r2SCAN meta-GGA predicts that hexagonal EuCl3 has a magnetic moment of 1.50 Bohr magnetons per atom.